First-principles data

Task: estimate the DFT-PBE result for Fe3Ni2 (P4/mmm) (under biaxial strain of -0.75% in the (100) plane).
Answer: calculated E_gap 0.00 eV

Q: What does B3LYP give for SiSn (P3m1)?
A: The calculated E_gap is 1.64 eV.